According to r2SCAN+rVV10, GaNbWS5 (space group P1, No. 1) has a formation energy of -0.98 eV per atom.

According to r2SCAN+rVV10, GeTeS (space group P21/c) has a formation energy of -0.22 eV per atom.

According to r2SCAN, GeIr2O5 (space group Cc) has a formation energy of -1.13 eV per atom.

At the r2SCAN+rVV10 level, PtGa2SiS6 (space group P2_1/c, No. 14) shows a formation energy of -0.68 eV per atom.

At the r2SCAN level, BaCo2NbN3 (space group Cc) shows a formation energy of -0.60 eV per atom.

According to r2SCAN+rVV10, MgSc2TaS6 (space group P-1, No. 2) (no spin) has a formation energy of -1.77 eV per atom.

According to r2SCAN, Hf7Si (space group Pnma, No. 62) has a formation energy of -0.15 eV per atom.

According to r2SCAN+U, CsFeO2 (space group Pnma) has a formation energy of -1.78 eV per atom.

At the r2SCAN+rVV10 level, Ga2TiS5 (space group Pnma, No. 62) shows a formation energy of -1.03 eV per atom.

At the r2SCAN+rVV10 level, Be6SiP2S (space group P-4m2) shows a formation energy of -0.31 eV per atom.

At the HSE06+D3 level, As2O3 (space group Cc, No. 9) shows a formation energy of -1.18 eV per atom. In the lab, As2O3 (phase not stated) shows a formation enthalpy of -653.6 kJ/mol (298 K).

According to r2SCAN+U, Sr2ZnCoO4 (space group P3_121, No. 152) has a formation energy of -2.24 eV per atom.

According to r2SCAN+rVV10, Y3CuAs2O2 (space group Pnma) has a formation energy of -2.37 eV per atom.

According to r2SCAN, Ca5Cr3O13 (space group P63/m) has a formation energy of -2.67 eV per atom.

At the r2SCAN level, Ga2Si (space group Pmma, No. 51) shows a formation energy of 0.11 eV per atom.

According to HSE06+D3, BN (space group R3m, No. 160) has a formation energy of -1.37 eV per atom. In the lab, BN (phase not stated) shows a formation enthalpy of -254.4 kJ/mol, or -1.318 eV/atom (298 K).